Formula & System & Method & Remark & Quadrupole coupling eQVzz/h of ⁴⁷Ti [MHz] \\
\hline
rutile (titania) & Co_Ti, charge 0, spin 1/2, about C1 symmetry, nucleus: Ti with 6 O at 1.88 to 2.01 Å, 3.5 Å from the atom with the most spin & r2SCAN on HSE06 geometries & not checked against measurements; a lower, rearranged state exists & -21.6 \\